Calculated properties

Q: What does PET-OMAD-S (machine-learned potential) give for B_S in Co2AgS4 in I41/amd (on 1 of 16 sublattice sites)?
A: The substitution energy is 2.53 eV.

Task: estimate the PBEsol result for Mg_Hf (q = 0) in Mg2HfO4 in I41/amd (28-atom cell, μi = μi(pure element)) (remark: doubtful: two programs disagree under PBEsol).
Answer: formation energy 7.87 eV

Q: What does PBEsol give for the (110) Bi3Te2Se2 surface in C2/m (film thickness 8.3 Å)?
A: The ionization energy is 4.19 eV.

Q: What does r2SCAN+rVV10+SOC give for Ga_Sn in Pd2AuSnSb in P3m1 (on 1 of 6 sublattice sites) (remark: doubtful: it includes the strain energy of another functional's geometry)?
A: The substitution energy is -0.46 eV.

Task: estimate the HSE06+D3(BJ) result for In substituting for Te in SnTeS4 in Pmn21 (1 in 4).
Answer: computed gap between filled and empty levels 0.000 eV

Task: estimate the r²SCAN result for the (010) Pt4Pd3 surface in Immm (film thickness 7.8 Å).
Answer: mean distance to the nearest neighbour 2.719 Å, distance between the film's outermost nuclei 5.952 Å and shortest distance between two atoms 2.679 Å

Q: What does r²SCAN give for YAgZrS4 in Imma?
A: The lattice constant a is 7.614 Å, the lattice constant b is 7.894 Å and the lattice constant c is 11.02 Å.

Task: estimate the r2SCAN+D3(BJ) result for Bi substituting for Mg in MgLaNO in Pca21 (1 in 8).
Answer: substitution energy 5.57 eV

Q: What does LDA give for v_N (q = 0) (site 2 of 2) in Ti5CN4 in I4/mmm (50-atom cell, μi = μi(pure element)) (remark: doubtful: it includes the strain energy of another functional's geometry)?
A: The formation energy is 3.44 eV.

Task: estimate the optB86b-vdW result for Ru_Si in thortveitite (scandium disilicate) in C2/m (on 1 of 8 sublattice sites) (remark: doubtful).
Answer: computed widest gap near the Fermi level 1.986 eV

Task: estimate the MACE-MPA-0 (machine-learned potential) result for Rh2Ni in P-3m1 (remark: without LO-TO splitting).
Answer: highest zone-center phonon frequency 259 cm-1

Q: What does LDA give for Zn_Ni in BiNiF6 in R-3 (on 1 of 4 sublattice sites) (remark: doubtful)?
A: The spin polarisation near the Fermi level is 30.67 % and the net spin moment of the cell is 2.055 μB.

Task: estimate the PET-OMAD-S (machine-learned potential) result for ZrPtPdIn in F-43m.
Answer: lowest optical phonon at the zone centre (negative if imaginary) 68.48 cm⁻¹

Task: estimate the r2SCAN+D3(BJ)-ATM result for the (100) Ta2Ru5As surface in Pbam (film thickness 8.1 Å).
Answer: density of states within about 0.2 eV of the Fermi level 0.759 states/eV per atom

Task: estimate the PBEsol result for the (001) CrPd5Au6 surface in Immm (film thickness 11.9 Å) (remark: not the ground state).
Answer: work function 5.29 eV

Q: What does PBEsol give for the (110) surface of BaAgAsTe3 in P21/m (11.6 Å film)?
A: The computed band gap is 0.87 eV.

Q: What does MS1 give for the (001) NbPtAu surface in Cmcm (film thickness 9.2 Å)?
A: The computed band gap is 0.00 eV.

Task: estimate the HSE06 result for a 2D sheet of silicon carbide in R3m (2 ML) (remark: doubtful).
Answer: ionization energy 5.28 eV
Experimentally, SiC (phase not stated) has an ionisation energy of 6.5 eV (approximate value).

Q: What does vdW-DF3-opt2 give for In_Zr (site 1 of 2) in HfZrSe2Te2 in P3m1 (on 1 of 6 sublattice sites)?
A: The density of states within about 0.4 eV of the Fermi level is 0.261 states/eV per atom.

Task: estimate the HSE06 result for InAl2N3 in Cc.
Answer: lattice constant a 5.580 Å, lattice constant b 9.709 Å, lattice constant c 5.549 Å, density 4.924 g/cm³, mean distance to the nearest neighbour 1.925 Å and β of the conventional cell 108.9 °

Task: estimate the optB88-vdW result for Te_Se in TaMoS3Se in R3m (on 1 of 4 sublattice sites).
Answer: substitution energy 0.82 eV

Q: What does r²SCAN give for Cu_Mg (q = 0) (12-fold site) in Mg2ScCu in P4mm (supercell size: 32 atoms)?
A: The mean outward shift of the defect site's first shell of neighbours is -0.076 Å and the largest shift of a host atom is 0.129 Å.

Task: estimate the PBEsol result for Cd_Sc in NiAs-type scandium monotelluride in P63/mmc (on 1 of 24 sublattice sites).
Answer: substitution energy 2.14 eV

Q: What does r2SCAN+rVV10 give for Nb substituting for Ge in orthorhombic CuGeO3 in Pmma (1 in 6) (remark: not the ground state; doubtful: two programs disagree under rVV10)?
A: The net spin moment of the cell is 5 μB.

Task: estimate the HSE06 result for Ca3Zn2Ge4 in C2/m.
Answer: computed band gap 0.00 eV

Q: What does PBEsol give for Ge_W in strontium tungstate in C2/c (on 1 of 4 sublattice sites)?
A: The net spin moment of the cell is 2 μB and the largest spin moment on one atom is 0.418 μB.

Q: What does PBEsol give for Sb_Si (5-fold site) in ZrNi2Si3 in C2/m (on 1 of 24 sublattice sites)?
A: The substitution energy is 1.43 eV.

Q: What does r2SCAN+rVV10 give for SnBGe10 in P1 (close pair) (remark: doubtful: it includes the strain energy of another functional's geometry)?
A: The interaction energy of the pair (negative for attraction) is 0.192 eV.

Q: What does HSE06 give for Ru_Fe (site 1 of 5) in Mn2Fe9Co in P-6m2 (Ru doping level: 3.7%) (remark: not the ground state)?
A: The density of states within about 0.4 eV of the Fermi level is 0.421 states/eV per atom and the spin polarisation near the Fermi level is -44.45 %.

Task: estimate the HSE06 result for AlSiTe in R-3m.
Answer: computed smallest direct gap 1.949 eV and hole mass (harmonic mean over directions) 0.333 m_e

Q: What does rev-vdW-DF2 give for Al_i (q = 0) in tantalum phosphide in I41md (supercell size: 36 atoms)?
A: The computed gap between filled and empty levels is 0.000 eV.

Q: What does PBEsol give for a neutral Ne interstitial in CsScHgF6 in P312 (27-atom cell, from the pure elements)?
A: The formation energy is 0.11 eV.